- Pt$_{2}$S$_{2}$Se$_{4}$Sn [Cm]: HSE06+D3(BJ) calculated E$_{g}$ 1.1 eV
- Zr2N [I41/amd], +4.5% biaxial strain in the (001) plane: mBEEF V/N 17 Å^3/atom
- AuBiGe [P3m1]: HSE06 hybrid DFT softest optical mode frequency at q = 0 (negative if unstable) 83.99 cm^-1
- intermetallic ZrAuGa [F$\bar{4}$3m]: PBEsol on HSE06 bands + spin-orbit coupling 300 K electron mobility averaged over x, y and z 408.6 cm2/V·s, electron mobility parallel to the applied stress at room temperature 408.6 cm2/V·s, μ$_{n}$ (⊥ stress, avg., 300 K) 408.6 cm2/V·s